- ZrNiCuAl (P-3m1): DFT-HSE06 (remark: doubtful: it includes the strain energy of another functional's geometry) structural energy difference relative to the F4̄3m form 14.99 meV per atom